At the r²SCAN+rVV10 level, a gain peak (mostly the O-H stretch of weakly hydrogen-bonded OH bonded to Si; the lower in wavenumber of 2 such) in the infrared difference spectrum (after less before, reacting groups only, field normal to the surface, 20 cm-1 line width) of the step Mg-O-H* + HfCl4 → Mg-O-HfCl3* + HCl (earlier: MgCp2 binds at O-H and loses Cp as CpH, then H2O replaces the grafted group's Cp with OH, releasing CpH) on (101) surface of α-cristobalite SiO<sub>2</sub> with 4.9 Q³ silanols/nm² (1.6 nm² supercell) (remark: not checked against measurements; other bonds also changed, which the equation doesn't show; the product may have lower forms) shows a gain in integrated IR intensity per cell, taken as that of one line of matching height of 190 km/mol.